First-principles data

Crystal, Symmetry, Functional, Density [g/cm³], Energy above competing phases [meV/atom], Cohesive energy [eV/atom]
KCuMn₃Se₄, Cmme, DFT-r2SCAN, 4.08, 25, 3.65
Y₃Si₂O₈Cl, Pnma, DFT-r2SCAN, 4.29, -17, 6.77